DFT results

According to DFT-r2SCAN, ThUBiN (P4/nmm) has an energy of formation of -1.09 eV/atom.
At the DD-RSH-CAM with spin-orbit coupling level, zinc aluminum sulfide (I-42m) shows a theoretical excess of the least direct gap over the band gap by DD-RSH-CAM of 0.00 eV.
According to DFT-r2SCAN, sodium lanthanum oxide (C2/c) has an energy of formation of -2.86 eV/atom.
At the DFT-r2SCAN level, CsInCl3 (Fm-3m) shows a density of 3.52 g/cm³, an energy above competing phases of 14 meV/atom and a cohesive energy of 3.12 eV/atom.
According to DFT-r2SCAN, K2AgCuSe2 (P-4m2) has a net moment of 0.00 μB/atom.
At the DFT-r2SCAN level, strontium chromium rhenium oxide (I4/m) shows a net moment of 0.10 μB/atom. Measurements on Sr2CrReO6 (I4/m) find a saturation moment per atom of 0.086 μB (double perovskite, 4.2 K, at 5 T, 76.7% B-site order).
At the DFT-HSE06 level, zinc tin nitride (Pmc21) shows a theoretical band gap of 1.35 eV.
At the DFT-r2SCAN level, Na5CuO2S (P4/mmm) shows a theoretical band gap of 2.03 eV.
According to DFT-HSE06, scheelite-type potassium tetraoxotechnetate(VII) (I41/a) has a theoretical least direct gap of 4.72 eV.
According to DFT-PBE, cesium hexafluoroniobate(V) (P63mc) has a net moment of 0.00 μB/atom.
According to r2SCAN+U, NiMnF6 (R-3) has a capacity on filling it with Li of 114 mAh/g and a mean voltage of filling it with Li of 4.42 V.
At the derived from G0W0 with the Bethe-Salpeter equation (from r2SCAN) level, KMgBr3 (R3m) shows a theoretical mismatch between the optical gap and 5.2 eV of 0.18 eV.
At the DFT-r2SCAN level, TiCoH4 (P4/nmm) shows a theoretical band gap of 0.00 eV.
At the DFT-PBE level, RbVF3 (P63/mmc) shows a theoretical least direct gap of 1.44 eV.
According to r2SCAN+rVV10, Rb2Ag2SnTe4 (P2/c) has an energy of formation of -0.60 eV/atom.
At the DFT-HSE06 level, RbPbSb (Pnma) shows a theoretical band gap of 0.46 eV.
At the DFT-r2SCAN level, K2Li2PbO4 (C2/m) shows a density of 4.97 g/cm³, an energy above competing phases of -8 meV/atom and a cohesive energy of 3.70 eV/atom.
At the DFT-HSE06 level, La2MoN4 (P21) shows a theoretical least direct gap of 3.02 eV.
At the DFT-PBE level, Lu2TiRe2Si4 (P21/c) shows a density of 10.08 g/cm³, a cohesive energy of 5.96 eV/atom and a states at Fermi level of 0.48 per eV per atom.
According to r2SCAN+U, sodium ferrate(VI) (Cmcm) has a net moment of 0.00 μB/atom.
At the DFT-r2SCAN level, CuNi(TeO3)2 (P21/c) shows an energy of formation of -0.99 eV/atom.
According to DFT-r2SCAN, NaLi3Pt2Bi2 (Pmm2) has an energy of formation of -0.49 eV/atom.
At the DFT-r2SCAN level, Fe3Co4Ga (R-3m) shows a density of 8.57 g/cm³, an energy above competing phases of -3 meV/atom, a cohesive energy of 4.71 eV/atom and a states at Fermi level of 0.15 per eV per atom.
At the DD-r2SCANH with spin-orbit coupling level, NaSbTe2 (P63mc) shows an excess of the least direct gap over the band gap by DD-r2SCANH of 0.24 eV.